Calculated properties

formula & system & functional & remark & max. F-Si bond length (adsorbate) [Å] \\
\hline
SiF$_{4}$ adsorbate on a tetragonal WSi$_{2}$(112) slab with Si termination and a pre-existing F adlayer of 9.6 atoms nm⁻² & slab area 1.24 × 10⁻¹⁴ cm² per cell & rev-vdW-DF2 & the surface itself rearranges; may include a further rebuilding of the surface & 1.59 \\